DFT results

According to r2SCAN, Y₂Pt₁₀Zn₃Ga (#38) has a D_calc of 15.69 g/cm3, an average nearest-neighbor distance ⟨dNN⟩ of 2.680 angstrom, an a-axis lattice constant of 5.801 angstrom, a lattice parameter b of 5.802 angstrom, a c of 15.06 angstrom and a mean distance d_avg of the 12 nearest atoms from the Zn site of 2.724 angstrom.